Simulation summary

- α-quartz SiO₂, Sn_Si–N_O, charge 0, spin 1/2, about C1 symmetry, nucleus: O with 1 Si at 1.60 Å and 1 Sn at 1.92 Å, 3.12 Å from the atom with the most spin: r2SCAN on HSE06 geometries oxygen-17 quadrupole coupling constant (QCC) -5.43 MHz, integrated spin magnetization in the atom's Voronoi volume 0.012 electrons
- CH₂CC* → CH₂* + C2* on the N-terminated ε-TaN(10-11) surface: r2SCAN+rVV10//rev-vdW-DF2 (remark: the same calculation in rev-vdW-DF2 missed its lab check) transition-state energy relative to the adsorbed reactant 1.41 eV
- gaseous RuF2Cl2⁺, doublet, cation of: dichlorodifluororuthenium: ωB97X-D3(BJ) ruthenium–fluorine distance (centre to ligand) 1.758 Å, ruthenium–chlorine distance (centre to ligand) 2.113 Å, Cl–Ru–Cl valence angle 98 deg, Cl-Ru-F bond angle (min.) 106 deg, maximum Cl-Ru-F angle 107 deg, F–Ru–F valence angle 129 deg
- Au in Fm-3m, Bi_Au at the (111) intrinsic stacking fault, ΔE = E(site) − E(bulk site): PBEsol on rescaled r2SCAN geometries (VASP) (remark: not checked against measurements) E_seg (hexagonal stacking, 1.2 Å from the fault midplane) -0.150 eV, site energy ΔE in a cubic (ABC) stacking environment, 3.6 Å from the central plane of the planar defect -0.067 eV
- the aqueous reaction HOCl + Ge(OH)2(SiH3)2 → HCl + Ge(OH)2(SiH3)(OSiH3), undissociated molecules at 1 mol/L in pure water, no explicit solvent: LC-ωPBE-D3(BJ)/SMD//B3LYP-D4 (remark: checked against only a few measurements) reaction Gibbs energy ΔrG at 25 °C -368.9 kJ mol⁻¹
- ClF₃ on a β-Si₃N₄(0001) substrate with NH₂ and NH areal densities of 6.0 and 6.0 nm⁻², respectively, molecular adsorption, coverage 0.67 nm⁻²: HSE06-D3//r2SCAN+rVV10 (remark: not checked against measurements; at best metastable, as a reacted form is lower in r2SCAN+rVV10) energy of adsorption, negative when adsorption is favorable -0.99 eV
- Ir(111) with one fcc-bound O atom per four top-layer Ir atoms (2×2 periodicity), C atom (bonded to 3 H and In; one of 3 alike) of intact adsorbed InMe3, coverage 0.98 × 10¹⁴ cm⁻²: PBEsol ΔSCF on r2SCAN+rVV10 geometries (remark: not checked against measurements; at best metastable, as a reacted form is lower) C 1s core-level shift relative to C bonded to 3 H and In in gas-phase InMe3, with the work function of the adsorbate-free surface added -1.68 eV
- amorphous In-Ga-Zn oxide (In:Ga:Zn = 1:2:1), Ga atom (neighbours O at 1.87, 1.90, 1.91, 2.01 and 2.02 Å; nearest metal Ga at 2.87 Å; 5.08 Å from the defect) at an O vacancy (charge +1; the missing O was bonded to 1 In, 2 Ga and 1 Zn; nearest metals Ga at 1.8 Å, Zn at 2.3 Å, Ga at 2.4 Å, In at 2.5 Å and Ga at 3.6 Å): HSE06 on r2SCAN geometries (remark: not checked against measurements; a learned potential made the glass; this method's Ga and In couplings were 30 to 70% too small in two measured radicals; the isotropic part lacks core polarization; this form is never the stable one in HSE06) isotropic average Tr(A)/3 of the ⁶⁹Ga hyperfine tensor 48.2 MHz, ⁶⁹Ga principal hyperfine coupling (smallest in magnitude) 46.3 MHz, ⁶⁹Ga HFC tensor principal value of intermediate magnitude 46.6 MHz, principal ⁶⁹Ga hyperfine coupling constant of largest magnitude 51.7 MHz
- gaseous GaMe3(AsH3), name: (arsine)trimethylgallium: PBE0-D3(BJ)//ωB97X-D3(BJ) (remark: not checked against measurements) first vertical ionization energy 8.82 eV, adiabatic IP 7.89 eV
- Cu2 supported on Si(100)-2×1 saturated with NH₂ and H (one of each per dimer, all NH₂ on the same side of the row), minimum-energy surface-parallel geometry: r2SCAN+rVV10 (remark: may include a change of the surface itself; an atom lies within the surface) minimum Cu-Cu interatomic distance in the cluster 2.27 Å, shortest interatomic distance to H in the surface 1.74 Å, total Bader charge of the cluster 0.01 e, Hirshfeld-partitioned net spin moment on the supported cluster 0.0 Bohr magnetons, adhesion energy of the cluster to the support, without cluster relaxation energy (positive = attractive) 3.15 eV
- the gas-phase dissociative electron attachment e⁻ + GaMeBr → GaMe + Br⁻: r2SCAN-D4//ωB97X-D3(BJ) (remark: not checked against measurements) thermochemical threshold at 0 K -0.68 eV
- B–Cu pair (neutral atoms, isolated), most stable electronic state found: scalar-relativistic r2SCAN relative energy E_rel of the second-lowest vs. the lowest electronic configuration found at 0.6 Å 0.24 eV, relative energy E_rel of the second-lowest vs. the lowest electronic configuration found at 0.7 Å 0.47 eV, relative energy E_rel of the second-lowest vs. the lowest electronic configuration found at 0.8 Å 0.68 eV, relative energy E_rel of the second-lowest vs. the lowest electronic configuration found at 0.9 Å 0.71 eV, relative energy E_rel of the second-lowest vs. the lowest electronic configuration found at 1 Å 0.62 eV, relative energy E_rel of the second-lowest vs. the lowest electronic configuration found at 1.1 Å 0.48 eV
- bare (0001) face of ruthenium, reaction [C4H10O3P]H* + Ru(EtCp)2 → [C4H10O3P]Ru(EtCp)* + EtCpH (Ru(EtCp)2 = bis(ethylcyclopentadienyl)ruthenium) at a full inhibitor layer of butylphosphonic acid (bound by BuPO3H2 → PC4H10O3* + ½ H2; 5.7 per nm²), less one molecule per cell,, 1.57 nm² periodic slab, gas held at 10 Pa: transition-state theory on r2SCAN+rVV10 (remark: not checked against measurements; from a constrained structure, not a true saddle; the final products' energy is unknown; the reference layer relaxed to a lower form; with estimated vibrations) log10 of the net turnover frequency in s⁻¹ at 150 °C, neglecting competing reactions -39.4, log10 of the net turnover frequency in s⁻¹ at 250 °C, neglecting competing reactions -32.2, log10 of the net turnover frequency in s⁻¹ at 350 °C, neglecting competing reactions -27.2
- ionizing collision of an electron with a free WH₄ molecule producing WH₃ + H⁺ + 2e: r2SCAN-D4//ωB97X-D3(BJ) (remark: not checked against measurements) thermochemical threshold at 0 K 16.55 eV
- gas-to-solid reaction forming one MoSi₂(s) from MoF₅(g) and 13/4 SiH₃Cl(g), with 5/4 SiF₄(g), 13/4 H₂(g) and 13/4 HCl(g) as by-products: r2SCAN+rVV10//rev-vdW-DF2 (remark: this method missed its lab check, putting depositions too far uphill) ΔE_elec of reaction -5.34 eV, reaction free energy at 200 °C with each gas at 1 bar -6.89 eV, reaction free energy at 300 °C with each gas at 1 bar -7.19 eV, reaction free energy at 400 °C with each gas at 1 bar -7.49 eV
- gas-phase dissociative electron attachment e⁻ + SiMe2(OSiH3) → SiMe(OSiH3) + CH3⁻: ωB97M-V//ωB97X-D3(BJ) (remark: not checked against measurements) thermochemical threshold at 0 K 2.13 eV